Calculated properties

At the r²SCAN+rVV10 level, the point defect Sr_{Y} (site 2 of 3) in B-type Y2O3 (1 in 12) (remark: doubtful: it includes the strain energy of another functional's geometry) shows a substitutional energy of 4.79 eV.